Calculated properties

According to GGA-PBEsol, the bcc Mo(110)/fcc Cu(111) interface with 2.6 O atoms/nm² (stack given from the bottom upwards, 11:14 matched surface cells, coherency strain up to 1.7%, azimuthal misorientation 4° between successive crystals' close-packed rows) (remark: the same calculation in r2SCAN missed its lab check; an idealized interface; the parted faces rebuild) has a work of separation W_sep at the weakest plane of 3.03 J/m2.
At the r²SCAN level, the Lomer edge dislocation in SiC (F-43m) (Burgers vector 1/2⟨110⟩, line along ⟨110⟩, glide plane (001), core structure: 5/7 ring, dipole array with cores 15 Å apart) (remark: not checked against measurements; depends a little on where the elastic correction puts the line; the crystal between the cell's cores is strongly sheared) shows an E_core (rc = b, mean of C and Si cores) of 0.614 eV/Å.
At the r²SCAN level, interstitial N at the metastable form of the Σ5 (310)[001] symmetric tilt grain boundary in θ-CuAl2 (most stable solute configuration, Γ = 1/0.91 atoms/nm²) (remark: a lower structure may exist) shows a smallest N-Al spacing around the N solute of 1.88 angstrom and a nitrogen solute atomic volume from Voronoi analysis of 11.4 Å^3.
At the PBEsol on rescaled r²SCAN geometries level, an unsupported Ø 0.95 nm nanowire with [111] axial orientation, made of cubic Al (Fm-3m, #225) (31 atoms/cell) shows a g(EF), electronic density of states per atom at the Fermi level of 0.830 states/(eV atom).